{"formula": "BaMg5Ga2", "sg": "Immm", "case": "(110) surface", "xc": "DFT-r2SCAN", "vacuum work function [eV]": 2.81}
{"formula": "Ag₁₆Zn₈Sn₇MoTe₈S₂₄", "sg": "#8", "xc": "r2SCAN+rVV10", "bulk modulus B [GPa]": 58}
{"formula": "Tl₃HoSe₃", "sg": "#11", "xc": "r2SCAN+rVV10", "rigidity modulus [GPa]": 12, "Young's modulus [GPa]": 31}
{"formula": "Sr2ZnSi2O7", "sg": "P-421m", "case": "(201) surface", "xc": "DFT-r2SCAN", "specific surface energy [J m⁻²]": 1.12}
{"formula": "Lu₃CuO₆", "sg": "#2", "xc": "r2SCAN+U", "rigidity modulus [GPa]": 76, "Young's modulus [GPa]": 197}
{"formula": "Sr₂Ta₂O₇", "sg": "#63", "xc": "DFT-r2SCAN", "single-particle level of the hole polaron measured from the VBM [eV]": 2.41, "self-trapping energy E_ST of a hole [eV]": 0.71}
{"formula": "ilmenite-type MgGeO3", "sg": "R-3", "xc": "a fit to the RPA's screening (on r2SCAN's bands)", "screening wavenumber [Å⁻¹]": 1.47}
{"formula": "CuCdIn₄", "sg": "#97", "xc": "r2SCAN+rVV10", "remark": "with most of the surface rearranged", "weighted surface energy γ̄ (Wulff shape) [J m⁻²]": 0.596, "flatness of the equilibrium crystal shape": 1, "elongation of the Wulff shape": 1.1, "particle sphericity from the Wulff construction": 0.96, "formation energy of a 5-nanometer particle [eV/atom]": 0.143}
{"formula": "Ag₃BiTe₄(0 0 1) slab", "sg": "#10", "xc": "r2SCAN+rVV10", "specific surface energy [J m⁻²]": 0.30}
{"formula": "InSb₂Se₃", "sg": "#12", "xc": "r2SCAN+rVV10", "mass density [g/cm^3]": 5.21, "ΔE vs. competing phases [meV per atom]": 140, "atomization energy per atom [eV/atom]": 2.99, "DOS at the Fermi level [per eV per atom]": 0.15}
{"formula": "Cd₁₆Zn₇SnSe₁₆S₈", "sg": "#1", "case": "nonmagnetic calculation", "xc": "HSEsol", "mass density [g/cm^3]": 5.36}
{"formula": "schafarzikite-type MnSb₂O₄(1 1 0) slab", "xc": "PET-MAD, on structures that it relaxed and DFT didn't", "remark": "on (110), next to Mn", "MLIP activation barrier E_a for H₂ dissociation from the gas phase at MLIP-optimized geometries [eV]": 0.416, "MLIP activation barrier E_a for dissociation of adsorbed H₂ at MLIP-optimized geometries [eV]": 1.23, "transition-state energy for H₂ dissociation (MLIP energies and geometries) [eV]": 0.42, "co-adsorption energy of neighbouring H₂ fragments from a machine-learning interatomic potential at its own optimised geometries [eV]": -0.70}
{"formula": "ZrCr₄₇C₄₈", "sg": "#189", "xc": "DFT-r2SCAN", "mass density [g/cm^3]": 6.49, "ΔE vs. competing phases [meV per atom]": 130, "atomization energy per atom [eV/atom]": 5.47, "DOS at the Fermi level [per eV per atom]": 0.31}
{"formula": "Ba₃MnO₅", "sg": "#140", "xc": "r2SCAN+U", "mass density [g/cm^3]": 5.83, "ΔE vs. competing phases [meV per atom]": 52}
{"formula": "Ti₄Ni₂P₃", "sg": "#38", "case": "N interstitial (Nᵢ)", "xc": "DFT-r2SCAN", "binding energy (BE) of one additional N atom [eV]": 0.23, "relaxation volume Ω_rel of an interstitial nitrogen atom [Å³]": 5.7, "Δμ_tot of the cell upon incorporation of a single N atom [μ_B]": 0.00}
{"formula": "PrVO₄", "sg": "#141", "xc": "DFT-r2SCAN", "single-particle level of the hole polaron measured from the VBM [eV]": 0.91, "self-trapping energy E_ST of a hole [eV]": 0.40}